CaRu2O6 (space group P-31m), neutral Ca-on-Ru antisite, 27-atom cell by DFT-PBEsol (remark: doubtful) → net μ<sub>spin</sub> per cell 0.151 μB, largest atomic spin magnetic moment 0.935 μB
ScO2 (space group C2/m), Zr substituting for Sc, 1 in 8 by WC → net μ<sub>spin</sub> per cell 1 μB, largest atomic spin magnetic moment 0.221 μB
B4P2AsSb (space group P-4m2), neutral As vacancy, 32-atom cell by DFT (r2SCAN) → net μ<sub>spin</sub> per cell 1 μB, largest atomic spin magnetic moment 0.112 μB
β-indium monoselenide, boron-for-selenium substitution, sublattice concentration 1/16 by rVV10 → net μ<sub>spin</sub> per cell 1 μB, largest atomic spin magnetic moment 0.197 μB
Ba4 O6 Pt1 (space group No. 167), niobium-for-platinum substitution, sublattice concentration 1/4 by DFT (r2SCAN) → net μ<sub>spin</sub> per cell 1 μB, largest atomic spin magnetic moment 0.258 μB
As1 Ga3 P2 (space group No. 12), neutral missing gallium atom (next to 1 Ga and 3 P), 36-atom host supercell by DFT (r2SCAN) (remark: doubtful) → net μ<sub>spin</sub> per cell 0.335 μB, largest atomic spin magnetic moment 0.056 μB
Fe6Co4PdNi (space group P2/m), neutral Co vacancy (site 2 of 2), 24-atom cell by hybrid DFT (HSE06) → net μ<sub>spin</sub> per cell 53.6 μB, largest atomic spin magnetic moment 3.408 μB
orthorhombic magnesium silicon nitride, selenium-for-nitrogen substitution (site 2 of 2), Se doping level: 3.12% by HLE17 → net μ<sub>spin</sub> per cell 0.994 μB, largest atomic spin magnetic moment 0.178 μB